Crystal  Symmetry  System  Functional  Result
SnZnMg4  P4/mmm  -  HSE06 hybrid DFT  mean density of states in a window of roughly ±0.2 eV centred on E_F 0.293 states/eV per atom
cubic NbBaO3  -  -  DFT (PBEsol)  mean density of states in a window of roughly ±0.2 eV centred on E_F 0.243 states/eV per atom
Mo2RhCu  Pmmm  -  r2SCAN meta-GGA  mean density of states in a window of roughly ±0.2 eV centred on E_F 0.657 states/eV per atom; mean Fermi velocity ⟨v_F⟩ 4.559 10⁵ m/s; G_VRH 101.5 GPa; polycrystalline Young's modulus (Hill) 268.7 GPa; Poisson's ratio from the Hill-averaged bulk and shear moduli 0.324; longitudinal wave velocity of the polycrystalline aggregate 6.075 km/s
AlNiGe  F-43m  [110] axis strained by +2.4%, remaining dimensions unchanged  HSEsol  mean density of states in a window of roughly ±0.2 eV centred on E_F 0.269 states/eV per atom; mean Fermi velocity ⟨v_F⟩ 11.08 10⁵ m/s; E_strained − E_unstrained 5.368 meV atom⁻¹; uniaxial normal stress (compression negative) 5.204 GPa
Lu3TeS2  P-3m1  -  r2SCAN meta-GGA  mean density of states in a window of roughly ±0.2 eV centred on E_F 0.481 states/eV per atom; direction-averaged ω_p 4.199 eV; intraband plasma energy for polarisation parallel to the basal plane 4.498 eV; c-axis unscreened plasma energy 3.525 eV; bulk resistivity × MFP, directional mean 16.44 10⁻¹⁶ Ω m²; ab-plane ρ × λ 15.02 10⁻¹⁶ Ω m²
La4CuIn3  Pmm2  -  LDA+SOC  mean density of states in a window of roughly ±0.2 eV centred on E_F 1.068 states/eV per atom
BiAuTe2  R-3m  with the lattice vectors of InBiTe2  TPSS  mean density of states in a window of roughly ±0.2 eV centred on E_F 0.451 states/eV per atom; mean Fermi velocity ⟨v_F⟩ 6.108 10⁵ m/s
MoTaN2  Pmn21  -  rMS-RPBEl  mean density of states in a window of roughly ±0.2 eV centred on E_F 0.511 states/eV per atom
RhY2Ge  Amm2  -  HSE06 hybrid DFT  mean density of states in a window of roughly ±0.2 eV centred on E_F 0.560 states/eV per atom; mean Fermi velocity ⟨v_F⟩ 4.011 10⁵ m/s; G_VRH 29.96 GPa; polycrystalline Young's modulus (Hill) 80.85 GPa; Poisson's ratio from the Hill-averaged bulk and shear moduli 0.349; longitudinal wave velocity of the polycrystalline aggregate 4.418 km/s
Sn4MgSe5  R-3m  -1% equibiaxial strain in (0001)  r2SCAN meta-GGA  mean density of states in a window of roughly ±0.2 eV centred on E_F 0.035 states/eV per atom; E_strained − E_unstrained 1.384 meV atom⁻¹; ⟨σ_∥⟩ (tension positive) -0.845 GPa
CuIr2Ba  R3m  -1.2% equibiaxial strain in (0001)  r2SCAN+SOC  mean density of states in a window of roughly ±0.2 eV centred on E_F 0.981 states/eV per atom; mean Fermi velocity ⟨v_F⟩ 2.582 10⁵ m/s; E_strained − E_unstrained 7.639 meV atom⁻¹; ⟨σ_∥⟩ (tension positive) -4.567 GPa
Ga3AuSr  I4mm  -  r2SCAN meta-GGA  mean density of states in a window of roughly ±0.2 eV centred on E_F 0.327 states/eV per atom; direction-averaged ω_p 5.888 eV; intraband plasma energy for polarisation parallel to the basal plane 6.141 eV; c-axis unscreened plasma energy 5.347 eV; bulk resistivity × MFP, directional mean 13.24 10⁻¹⁶ Ω m²; ab-plane ρ × λ 11.81 10⁻¹⁶ Ω m²